1. As2Ge2Li4Sr3 (No. 71): r²SCAN+rVV10 maximum local magnetic moment 0.11 Bohr magnetons, net magnetization 0.00 T, energy of the lowest non-ferromagnetic order relative to the ferromagnetic state -29 meV per magnetic atom
2. Cd4ScZr3 (No. 229): r2SCAN maximum local magnetic moment 0.30 Bohr magnetons, net magnetization 0.06 T, abs(P(EF)) 22 %, energy of the lowest non-ferromagnetic order relative to the ferromagnetic state 24 meV per magnetic atom
3. Mn3SeS2 (I4/mmm): HSE06+D3 maximum local magnetic moment 4.37 Bohr magnetons, net magnetization 0.00 T, energy of the lowest non-ferromagnetic order relative to the ferromagnetic state -91 meV per magnetic atom
4. AuCrSeS (R3m): r²SCAN+rVV10 maximum local magnetic moment 2.76 Bohr magnetons, net magnetization 0.00 T, energy of the lowest non-ferromagnetic order relative to the ferromagnetic state -4 meV per magnetic atom
5. ScSi2Y2 (No. 127): r²SCAN+rVV10 maximum local magnetic moment 0.17 Bohr magnetons, net magnetization 0.06 T, abs(P(EF)) 13 %, energy of the lowest non-ferromagnetic order relative to the ferromagnetic state 15 meV per magnetic atom
6. MoRh2Tc (No. 123): r2SCAN maximum local magnetic moment 0.53 Bohr magnetons, net magnetization 0.09 T, abs(P(EF)) 0.0 %, energy of the lowest non-ferromagnetic order relative to the ferromagnetic state 5 meV per magnetic atom
7. Ba3CdN (No. 194): PBEsol maximum local magnetic moment 0.11 Bohr magnetons, net magnetization 0.04 T, abs(P(EF)) 7 %, energy of the lowest non-ferromagnetic order relative to the ferromagnetic state 4 meV per magnetic atom
8. Cs2Ni3S4Zn (No. 21): PBEsol (remark: the magnetic order is undecided) maximum local magnetic moment 0.72 Bohr magnetons, net magnetization 0.00 T, abs(P(EF)) 0.0 %, energy of the lowest non-ferromagnetic order relative to the ferromagnetic state -3 meV per magnetic atom